First-principles data

[r2SCAN+rVV10] ferroelectric Pca2_1 Hf0.5Zr0.5O2(001) film sandwiched between O-terminated RuO2(100) electrodes under short-circuit conditions, 8 cation planes thick, ordered alloy, rutile RuO2 strained to fit the film, abrupt single-domain model, polarization counted from cubic fluorite, with 1 O added for each outermost cation at its top interface, polarized toward the top interface, at the interface that the polarization points away from (remark: not checked against measurements): N_contacts/A for Hf(film)–O(electrode) = 5.0 per nm², minimum Hf(film)–O(electrode) interatomic distance d_min = 2.20 Å, ⟨d⟩ of Hf(film)–O(electrode) contacts = 2.24 Å, N_contacts/A for Zr(film)–Ru(electrode) = 7.6 per nm², minimum Zr(film)–Ru(electrode) interatomic distance d_min = 2.97 Å, ⟨d⟩ of Zr(film)–Ru(electrode) contacts = 3.47 Å